monoclinic HfO₂ in #14, silicon incorporated on the hafnium sublattice complexed with tungsten incorporated on the hafnium sublattice, charge -1, spin 1/2, about C1 symmetry, nucleus: O with 1 Si at 1.68 Å and 2 Hf at 2.10 to 2.18 Å, 3.75 Å from the atom with the most spin | r2SCAN on HSE06 geometries (remark: may be spin-contaminated) | ¹⁷O CQ: -2.79 MHz | net unpaired spin inside the atomic Voronoi polyhedron: -0.048 electrons
antipolar Pbca phase of HfO₂ with 12.5% Ti substitution on the cation sublattice, clamped to the polar phase's (001) plane at +2% biaxial strain, in its own lowest orientation, one quasi-random Hf28Ti4O64 cell | LDA (remark: not checked against measurements) | shortest axis of the pseudocubic unit cell: 4.835 angstrom | bpc (apc ≤ bpc ≤ cpc): 5.036 angstrom | largest pseudocubic lattice parameter: 5.259 angstrom
HfZrO4 in Pc, Al on Zr's site next to W on Hf's site, polar orthorhombic phase, Hf and Zr in alternate (001) planes, charge -1, spin 1, about C1 symmetry, nucleus: O with 1 W at 2.05 Å, 1 Al at 2.08 Å, 1 Zr at 2.11 Å and 1 Hf at 2.24 Å, 2.05 Å from the atom with the most spin | r2SCAN on HSE06 geometries (remark: in a test radical the isotropic part was over 25% off the all-electron value) | ¹⁷O Fermi contact term: -2.15 MHz | ¹⁷O anisotropic hfi parameter (A∥ − a)/2: 2.28 MHz
α-cristobalite SiO₂(101) surface with 4.9 single silanol groups/nm², reaction O-SiH2Me* + NH3 → O-SiHMe(NH2)* + H2 (co-reactant's ligand exchange; following O-H* + SiH3Me → O-SiH2Me* + H2; the grafted Si is bonded to one O of the surface), 1.63 nm² cell | HSE06-D3(BJ)//r2SCAN+rVV10 | lowest unoccupied eigenvalue of the final-state slab (E_vac = 0, any gas-phase product removed): -1.00 eV
amorphous multicomponent oxide with In, Ga and Zn cations in a mole ratio of 2:3:1, O atom (neighbours Ga at 1.87 Å (which has 4 O), Ga at 1.94 Å (5 O), In at 2.29 Å (6 O)), defect-free, quenched sample 5, 1 eV broadening, energy scale calibrated to ZnO's measured peak | r2SCAN with half a core hole (remark: not checked against measurements; a learned potential made the glass) | O K-edge absorption intensity at the top of peak 1 of 4 (as a cross section): 1.26 Mb | O K-edge XAS peak cross-section (peak 2 of 4): 0.85 Mb | O K-edge absorption cross section at the 3rd of 4 peaks: 0.91 Mb | O K-edge XAS intensity at the top of peak 4 of 4 (as a cross section): 0.46 Mb
3C-GaP, antimony incorporated on the gallium sublattice, charge -1, spin 1/2, about C3v symmetry, nucleus: P with 4 Ga at 2.36 to 2.37 Å, 6.65 Å from the atom with the most spin, mean of 3 alike | PBEsol on HSE06 geometries (remark: the isotropic part lacks core polarization; in a test radical the isotropic part was over 25% off the all-electron value) | isotropic ³¹P hyperfine coupling constant: 30.7 MHz | anisotropic part of the ³¹P hyperfine tensor, (A∥ − a_iso)/2: 1.76 MHz
Mn on free-standing pristine 1L h-BN under +6% biaxial strain (tensile), where it lands | r2SCAN+rVV10 | q_Bader(Mn): 0.05 e | Hirshfeld moment on Mn: 5.01 μB | total spin moment M_tot: 5 μB | minimum Mn–N separation: 3.42 angstrom | minimum Mn–B separation: 3.70 angstrom
wurtzite AlN with Mg on 8.33% of the cation sites and Si on 8.33% of the cation sites, (0001) film at -1% biaxial strain, one quasi-random Al40Mg4Si4N48 cell, lowest unconstrained path found for polarization reversal in 48 formula units | r²SCAN (remark: not checked against measurements) | polarization switching barrier: 82.9 meV per formula unit
non-crystalline SiOₓ of composition x = 1.5 (Si₄₄O₆₆ cell), one NH3 molecule, at one cell's lowest site, centred 2.84 Å from the nearest atom of the undisturbed glass, closest contact H to O 2.22 Å | PBE0-D3(BJ) on r2SCAN+rVV10 geometries (remark: not checked against measurements; the glass is a bond-switching model) | E_sol (vs. free gas, < 0 if bound): -0.63 eV
amorphous multicomponent oxide with In, Ga and Zn cations in a mole ratio of 2:1:3, O atom (neighbours Ga at 1.82 Å (which has 5 O), In at 2.09 Å (5 O), In at 2.17 Å (5 O)), defect-free, quenched sample 2, 1 eV broadening, energy scale calibrated to ZnO's measured peak | LAK with a full core hole on r2SCAN geometries (remark: not checked against measurements; a learned potential made the glass) | O K-edge absorption intensity at the top of peak 1 of 5 (as a cross section): 0.84 Mb | O K-edge XAS peak cross-section (peak 2 of 5): 0.77 Mb | O K-edge absorption cross section at the 3rd of 5 peaks: 0.79 Mb | O K-edge XAS intensity at the top of peak 4 of 5 (as a cross section): 0.54 Mb | O K-edge XAS intensity at the top of peak 5 of 5 (as a cross section): 0.47 Mb
non-crystalline Ga-Zn oxide of metal composition Ga:Zn = 2:1, O atom (bonded to 2 Ga and 2 Zn; 3.75 Å from the defect) at interstitial H (charge -1; as a hydroxyl; nearest metals Ga at 2.5 Å, Ga at 2.7 Å, Ga at 3.1 Å, Ga at 3.3 Å and Ga at 3.3 Å) | LAK on r2SCAN geometries (remark: such values missed their lab check; a learned potential made the glass; metals trap two of the electrons; includes a lasting rearrangement of the glass) | ¹⁷O QCC (C_Q): -3.01 MHz
HBr dissociation (HBr* → Br* + H*) on Mo₃Si(110), Si terminated, at a Br precoverage of 7.4 per nm², 1.35 nm² cell | optB88-vdW//rev-vdW-DF2 (remark: the same calculation in rev-vdW-DF2 missed its lab check on clean surfaces' barriers; the layer rearranges into a higher form than its reference, and a lower one may exist; it binds differently on the clean surface) | ETS(covered) − ETS(clean), both relative to the gas phase: 1.19 eV
gaseous V(NtBu)H3⁺, doublet, rearranged, cation of: (tert-butylimido)trihydridovanadium | ωB97X-D3(BJ) (remark: lacks the spin-orbit correction) | zero-point energy: 4.167 eV
the second transition state in the aqueous cleavage of the Si-N bond of Si(NH2)3-NH2 (a cluster model of silicon nitride) by F⁻, 1 further explicit water, etchant at 1 mol/L, associative path; at this point: H transfer | ωB97M-V/SMD//B3LYP-D4 | Wiberg index of the scissile Si–N bond to the leaving group: 0.50 | IAO partial charge of the central Si: 1.74 e | IAO-derived partial atomic charge on the N being displaced: -0.89 e
H-covered AlN(0001) with a 2×2 N-adatom reconstruction, reaction GeH4(g) + H* → GeH3* + H2(g) (exchange with a surface group; the molecule's H atom bonds to the surface group's H atom, and the rest of the molecule stays on the surface) at a surface N adatom, 1.00 nm² cell | r2SCAN+rVV10 (remark: not checked against measurements) | energy barrier measured from the adsorbed state: 2.76 eV | saddle-point energy relative to the separated reactants: 2.52 eV | overall barrier height, largest energy difference between any state and a later, higher one, counting desorption: 2.76 eV
Si vacancy near the SiO₂/Si₀.₇₅Ge₀.₂₅(110) interface (Si₀.₇₅Ge₀.₂₅ strained to Si), 8.7 Å into the Si0.75Ge0.25 from interface 1, at a site bonded to 3 Ge + 1 Si | HISS (remark: one site in one model; one charge is only metastable; not converged with the cell's size; the same calculation in HSE06 missed its lab check) | Et − Ev (+2/+1), Si₀.₇₅Ge₀.₂₅: -0.17 eV
C in #227, Si_C at the 30° Shockley partial, Burgers vector 1/6⟨112⟩, line along ⟨110⟩, glide plane (111), core structure: glide set, with its core atoms paired along the line, one defect per 10.1 Å of line | dielectric-dependent r2SCAN hybrid on r2SCAN geometries (remark: the same calculation in r2SCAN missed its lab check in Si) | defect–dislocation binding energy for q = 0, positive for attraction: 1.79 eV
4H-SiC:Mn (P63mc, [Mn] = 3.0×10²¹ cm⁻³, 6.25% of Si sites), periodic array of neutral dopants, site beside 4 C (quasi-cubic), at the undoped r2SCAN lattice, site symmetry 3m, no spin-orbit coupling | HSE06 on r2SCAN geometries (remark: not checked against measurements; another form is close in energy, and other methods may prefer it; one dopant per cell can't show mixed charge states) | number of free carriers each dopant contributes to the host bands: 0.00
CH₃C(O)₂CHC(O)O* → CH₃C(O)₂CHCO* + O* on Rh(100) | harmonic transition-state theory on r2SCAN+rVV10//rev-vdW-DF2 (remark: the same calculation in rev-vdW-DF2 missed its lab check on barriers) | log10(kf/s⁻¹) at 200 °C: 1.0 | log10(kf/s⁻¹) at 300 °C: 3.2 | log10(kf/s⁻¹) at 400 °C: 4.8 | log₁₀(k_−1/s⁻¹), reverse step, per site with θ = 1 for each reacting adsorbate, T = 300 °C: 0.5
amorphous In-Ga-Zn oxide (In:Ga:Zn = 3:2:1), Zn atom (bonded to 5 O at 1.96 to 2.27 Å), defect-free, quenched sample 3 | r²SCAN (remark: such values missed their lab check; a learned potential made the glass) | ⁶⁷Zn quadrupole coupling constant (C_Q): -19.2 MHz | quadrupolar asymmetry: 0.60
the reaction MoCl4(g) + 2 SiH3Cl(g) → MoSi2(s) + 6 HCl(g) | optB88-vdW//rev-vdW-DF2 (remark: this method missed its lab check, putting depositions too far uphill) | reaction energy from total electronic energies: 1.00 eV | thermodynamic driving force as ΔG of reaction at 200 °C, each gas at 1 bar: -0.59 eV | thermodynamic driving force as ΔG of reaction at 300 °C, each gas at 1 bar: -0.90 eV | thermodynamic driving force as ΔG of reaction at 400 °C, each gas at 1 bar: -1.22 eV
bixbyite In₂O₃, manganese incorporated on the indium sublattice, on the In site with 6 O neighbours at a mean 2.19 Å, net spin 3 μB at charge +1 and 4 μB at charge 0, in a metastable form at charge +1 | r2SCAN + one-dimensional multiphonon theory with HSE06 coupling (remark: from an extrapolated curve; other routes probably dominate; depends on where the coupling is taken; such values missed their lab check badly, and real capture can be far faster) | σn (direct multiphonon, 300 K, q = +1): 1.1e-20 cm²
lone Sb adatom at a square-microfaceted A step on Os(0001) | transition-state theory on RPBE with r2SCAN+rVV10's prefactor (remark: the same calculation in r2SCAN+rVV10 missed its lab check on barriers) | per-path rate constant for hopping along the foot of the step at 25 °C: 24 s⁻¹ | per-path rate constant for hopping along the foot of the step at 100 °C: 4200 s⁻¹ | per-path rate constant for hopping along the foot of the step at 250 °C: 1.5e+06 s⁻¹ | per-path rate constant for hopping along the foot of the step at 400 °C: 3.9e+07 s⁻¹
(CH₃)₃CNH₂* → CH₃C(CH₂)(CH₃)NH₂* + H* on Co(0001) | harmonic transition-state theory on r2SCAN+rVV10//rev-vdW-DF2 (remark: the same calculation in rev-vdW-DF2 missed its lab check on barriers) | log10(kf/s⁻¹) at 200 °C: 3.9 | log10(kf/s⁻¹) at 300 °C: 5.4 | log10(kf/s⁻¹) at 400 °C: 6.4 | log₁₀(k_−1/s⁻¹), reverse step, per site with θ = 1 for each reacting adsorbate, T = 300 °C: 5.5 | log10 of the reactive sticking coefficient at 300 °C: -1.2